| Formula | Space group | Case | lab value | Functional | Result |
|---|---|---|---|---|---|
| thallium manganese chloride TlMnCl4 | P-1, triclinic | - | - | DFT-r2SCAN | calculated density 4.12 g/cm^3; E_hull (compound itself excluded from the hull) 28 meV atom⁻¹; crystal binding energy relative to isolated atoms 3.06 eV/atom |
| NaSbO2 | P21/c, monoclinic | - | - | DFT-PBE | calculated density 3.52 g/cm^3; E_hull (compound itself excluded from the hull) -14 meV atom⁻¹; crystal binding energy relative to isolated atoms 3.99 eV/atom |
| cesium vanadium arsenide Cs3VAs2 | C2/c, monoclinic | - | - | r2SCAN+rVV10 | calculated density 4.36 g/cm^3; E_hull (compound itself excluded from the hull) 64 meV atom⁻¹; crystal binding energy relative to isolated atoms 2.75 eV/atom; Fermi-level density of states 0.36 per eV per atom |
| PdSeS | P21/c, monoclinic | - | - | vdW-DF3-opt2 | calculated density 5.93 g/cm^3; E_hull (compound itself excluded from the hull) 39 meV atom⁻¹ |
| NaMo6Se8 | R-3 | - | - | DFT-r2SCAN | calculated density 6.36 g/cm^3; E_hull (compound itself excluded from the hull) 20 meV atom⁻¹; crystal binding energy relative to isolated atoms 4.38 eV/atom; Fermi-level density of states 0.58 per eV per atom |
| Rb6CdO4 | P63mc | - | - | r2SCAN+rVV10 | calculated density 4.75 g/cm^3; E_hull (compound itself excluded from the hull) -44 meV atom⁻¹; crystal binding energy relative to isolated atoms 2.85 eV/atom |
| CaCu5-type ThNi5 | - | - | - | DFT-r2SCAN | calculated density 10.60 g/cm^3; E_hull (compound itself excluded from the hull) -55 meV atom⁻¹; crystal binding energy relative to isolated atoms 5.23 eV/atom; Fermi-level density of states 0.78 per eV per atom |
| Na-Pt-Al compound NaPt2Al | P63/mmc, hexagonal | - | - | DFT-r2SCAN | calculated density 10.59 g/cm^3; crystal binding energy relative to isolated atoms 4.55 eV/atom; Fermi-level density of states 0.32 per eV per atom |
| Mo-Os-Zn compound MoOs2Zn | Fm-3m, cubic | spin-unpolarized | - | DFT-PBE | calculated density 15.43 g/cm^3; crystal binding energy relative to isolated atoms 5.90 eV/atom; Fermi-level density of states 0.27 per eV per atom |
| (CNCl)2(CO2) | P-3m1, trigonal | - | - | r2SCAN+D4 | calculated density 1.69 g/cm^3; E_hull (compound itself excluded from the hull) 315 meV atom⁻¹ |
| half-Heusler HfIrSb | - | - | - | DFT-r2SCAN | calculated density 13.13 g/cm^3; E_hull (compound itself excluded from the hull) -276 meV atom⁻¹; crystal binding energy relative to isolated atoms 6.40 eV/atom |
| Al3P3N8 | R-3m | - | - | DFT-PBE | calculated density 3.99 g/cm^3; E_hull (compound itself excluded from the hull) 156 meV atom⁻¹; crystal binding energy relative to isolated atoms 5.08 eV/atom |
| VS4 | C2/c | - | VS4 (patronite, C2/c): density = 2.81 g/cm³ | r2SCAN+rVV10 | calculated density 2.71 g/cm^3; E_hull (compound itself excluded from the hull) 22 meV atom⁻¹; crystal binding energy relative to isolated atoms 4.09 eV/atom |
| manganese fluoride MnF3 | Pnma, orthorhombic | - | MnF3 (triclinic, distorted rhombohedral, P-1): density = 3.66 g/cm³ (powder, X-ray diffraction) | r2SCAN+U | calculated density 3.56 g/cm^3; E_hull (compound itself excluded from the hull) -73 meV atom⁻¹ |
| defect chalcopyrite HgIn2Se4 | - | - | density = 6.3 g/cm³ (defect chalcopyrite) | DFT-r2SCAN | calculated density 6.02 g/cm^3; E_hull (compound itself excluded from the hull) -28 meV atom⁻¹; crystal binding energy relative to isolated atoms 2.79 eV/atom |
| manganese rhodium aluminum silicide Mn2Rh4AlSi | P4/mmm, tetragonal | - | - | DFT-r2SCAN | calculated density 8.99 g/cm^3; E_hull (compound itself excluded from the hull) -27 meV atom⁻¹; crystal binding energy relative to isolated atoms 5.39 eV/atom; Fermi-level density of states 0.14 per eV per atom |
| barium calcium tungsten hydride Ba2CaWH6 | Fm-3m, cubic | - | - | DFT-r2SCAN | calculated density 5.80 g/cm^3; crystal binding energy relative to isolated atoms 3.10 eV/atom |
| bismuth manganese oxide Bi2Mn2O7 | Fd-3m, cubic | - | - | r2SCAN+U | calculated density 8.13 g/cm^3; E_hull (compound itself excluded from the hull) 60 meV atom⁻¹ |
| L-SbOF | Pnma, orthorhombic | - | - | r2SCAN+rVV10 | calculated density 5.38 g/cm^3; E_hull (compound itself excluded from the hull) -9 meV atom⁻¹; crystal binding energy relative to isolated atoms 4.12 eV/atom |
| potassium vanadium oxide KVO2 | I-42d, tetragonal | - | - | r2SCAN+rVV10 | calculated density 3.34 g/cm^3; E_hull (compound itself excluded from the hull) 100 meV atom⁻¹; crystal binding energy relative to isolated atoms 5.15 eV/atom; Fermi-level density of states 0.02 per eV per atom |
| silver copper fluoride Ag2CuF4 | P21/c, monoclinic | - | - | DFT-PBE | calculated density 5.69 g/cm^3; E_hull (compound itself excluded from the hull) -16 meV atom⁻¹; crystal binding energy relative to isolated atoms 3.09 eV/atom |
| copper zinc iodide CuZnI3 | Cm, monoclinic | - | - | r2SCAN+rVV10 | calculated density 5.30 g/cm^3; E_hull (compound itself excluded from the hull) 20 meV atom⁻¹; crystal binding energy relative to isolated atoms 2.49 eV/atom |
| ruthenium silicide Ru2Si | I4/mmm, tetragonal | - | Ru2Si (Pnma): density = 9.749 g/cm³ (X-ray) | DFT-r2SCAN | calculated density 9.92 g/cm^3; crystal binding energy relative to isolated atoms 6.12 eV/atom; Fermi-level density of states 0.842 per eV per atom |
| NaMnCd3P3 | R3m | - | - | r2SCAN+rVV10 | calculated density 4.91 g/cm^3; crystal binding energy relative to isolated atoms 2.72 eV/atom |